Computed values

triclinic As1 In3 Se4 Zn1 (P1) was studied in r²SCAN+rVV10 and r²SCAN (remark: signs depend on the cell's orientation), where its e<sub>11</sub> equals -0.02 C/m², its e<sub>12</sub> equals 0.09 C/m², its e<sub>13</sub> equals -0.13 C/m², its e<sub>14</sub> equals 0.08 C/m², its e<sub>15</sub> equals 0.03 C/m² and its e<sub>16</sub> equals 0.02 C/m².
orthorhombic As3 Ga5 S3 (Pmm2) was studied in r2SCAN (remark: signs depend on the cell's orientation), where its e<sub>15</sub> equals -0.31 C/m², its e<sub>24</sub> equals -0.15 C/m², its e<sub>31</sub> equals -0.18 C/m², its e<sub>32</sub> equals 0.06 C/m² and its e<sub>33</sub> equals 0.01 C/m².
monoclinic Se1 Te1 Zn2 (Cm) was studied in r²SCAN+rVV10 and r²SCAN (remark: signs depend on the cell's orientation), where its e<sub>31</sub> equals 0.00 C/m², its e<sub>32</sub> equals 0.03 C/m², its e<sub>33</sub> equals 0.00 C/m² and its e<sub>35</sub> equals 0.01 C/m².
orthorhombic C2 Ni1 Sr1 (Amm2) was studied in r2SCAN (remark: signs depend on the cell's orientation), where its e<sub>15</sub> equals -0.09 C/m², its e<sub>24</sub> equals -0.12 C/m², its e<sub>31</sub> equals 0.36 C/m², its e<sub>32</sub> equals 0.66 C/m² and its e<sub>33</sub> equals -0.21 C/m².
SrBi5O9 (P1) was studied in r²SCAN+rVV10 and HSE06 (remark: signs depend on the cell's orientation), where its e<sub>31</sub> equals 0.77 C/m², its e<sub>32</sub> equals 1.34 C/m², its e<sub>33</sub> equals 0.94 C/m², its e<sub>34</sub> equals 0.01 C/m², its e<sub>35</sub> equals 0.02 C/m² and its e<sub>36</sub> equals -0.09 C/m².
Within r2SCAN, B8O (Cm) (remark: signs depend on the cell's orientation) is found to have an e<sub>31</sub> of 0.00 C/m², an e<sub>32</sub> of 0.02 C/m², an e<sub>33</sub> of 0.09 C/m² and an e<sub>35</sub> of -0.03 C/m².
Within r2SCAN, triclinic Ga1 P1 S3 Se1 (P1) (remark: signs depend on the cell's orientation) is found to have an e<sub>31</sub> of -0.08 C/m², an e<sub>32</sub> of 0.11 C/m², an e<sub>33</sub> of 0.04 C/m², an e<sub>34</sub> of 0.03 C/m², an e<sub>35</sub> of 0.03 C/m² and an e<sub>36</sub> of -0.11 C/m².
triclinic As2 La4 O4 S5 (P1) was studied in r2SCAN (remark: signs depend on the cell's orientation), where its e<sub>11</sub> equals 0.09 C/m², its e<sub>12</sub> equals -0.07 C/m², its e<sub>13</sub> equals 0.13 C/m², its e<sub>14</sub> equals -0.38 C/m², its e<sub>15</sub> equals 0.16 C/m² and its e<sub>16</sub> equals -0.04 C/m².
Within r²SCAN+rVV10 and r²SCAN, CdZnTe2 (P3m1) (remark: signs depend on the cell's orientation) is found to have an e<sub>15</sub> of -0.05 C/m², an e<sub>22</sub> of 0.15 C/m², an e<sub>31</sub> of -0.05 C/m² and an e<sub>33</sub> of 0.00 C/m².
tetragonal Cd3 Hg1 Te4 (I-42m) was studied in r²SCAN+rVV10 and r²SCAN (remark: signs depend on the cell's orientation), where its e<sub>14</sub> equals -0.09 C/m² and its e<sub>36</sub> equals -0.09 C/m².
Within r2SCAN, cubic Mn1 Ru1 Sn1 Ta1 (F-43m) (remark: signs depend on the cell's orientation) is found to have an e<sub>14</sub> of -0.50 C/m².
hexagonal Al2 Au1 Cu1 O4 (P-6m2) was studied in r2SCAN (remark: signs depend on the cell's orientation), where its e<sub>22</sub> equals -0.05 C/m².
cubic Cd1 Se4 Zn3 (P-43m) was studied in r2SCAN (remark: signs depend on the cell's orientation), where its e<sub>14</sub> equals 0.06 C/m².
Within r2SCAN, monoclinic Ag2 S2 Se2 Si1 Sr1 (C2) (remark: signs depend on the cell's orientation) is found to have an e<sub>34</sub> of -0.28 C/m² and an e<sub>36</sub> of 0.28 C/m².
Within r2SCAN, tetragonal Ge1 Si1 Sn2 (I-42d) (remark: signs depend on the cell's orientation) is found to have an e<sub>14</sub> of 0.03 C/m² and an e<sub>36</sub> of 0.03 C/m².
SiTe2 (I-42d) was studied in r²SCAN+rVV10 and r²SCAN (remark: signs depend on the cell's orientation), where its e<sub>14</sub> equals -0.02 C/m² and its e<sub>36</sub> equals 0.09 C/m².
monoclinic copper aluminum ditelluride (Pm) was studied in r²SCAN+rVV10 and r²SCAN (remark: signs depend on the cell's orientation), where its e<sub>11</sub> equals -0.11 C/m², its e<sub>12</sub> equals -0.12 C/m², its e<sub>13</sub> equals 0.02 C/m², its e<sub>15</sub> equals 0.11 C/m², its e<sub>24</sub> equals -0.22 C/m² and its e<sub>26</sub> equals -0.07 C/m².
ordered inverse spinel magnesium orthotitanate was studied in r2SCAN (remark: signs depend on the cell's orientation), where its e<sub>14</sub> equals -0.06 C/m².
defect chalcopyrite CdGa2Se4 (I-4) was studied in r²SCAN+rVV10 and r²SCAN (remark: signs depend on the cell's orientation), where its e<sub>14</sub> equals -0.17 C/m², its e<sub>15</sub> equals -0.03 C/m², its e<sub>31</sub> equals -0.01 C/m² and its e<sub>36</sub> equals -0.19 C/m².
Within r2SCAN, orthorhombic F5 Ga1 Mg1 (C222<sub>1</sub>) (remark: signs depend on the cell's orientation) is found to have an e<sub>14</sub> of -0.20 C/m², an e<sub>25</sub> of 0.53 C/m² and an e<sub>36</sub> of 0.12 C/m².
Within r2SCAN, tetragonal Al2 Ge1 S1 (I-42d) (remark: signs depend on the cell's orientation) is found to have an e<sub>14</sub> of 0.21 C/m² and an e<sub>36</sub> of 0.13 C/m².
Within r²SCAN+rVV10 and r²SCAN, hexagonal Ba1 O1 Te1 Zn1 (P6<sub>3</sub>mc) (remark: signs depend on the cell's orientation) is found to have an e<sub>15</sub> of -0.12 C/m², an e<sub>31</sub> of -0.18 C/m² and an e<sub>33</sub> of 0.33 C/m².
trigonal Al2 F9 In1 (P321) was studied in r2SCAN (remark: signs depend on the cell's orientation), where its e<sub>11</sub> equals 0.33 C/m² and its e<sub>14</sub> equals -0.28 C/m².
Within r2SCAN, rhombohedral Al1 As6 Nb3 O24 (R3) (remark: signs depend on the cell's orientation) is found to have an e<sub>11</sub> of 0.02 C/m², an e<sub>14</sub> of -0.06 C/m², an e<sub>15</sub> of 0.09 C/m², an e<sub>22</sub> of 0.06 C/m², an e<sub>31</sub> of -0.06 C/m² and an e<sub>33</sub> of -0.06 C/m².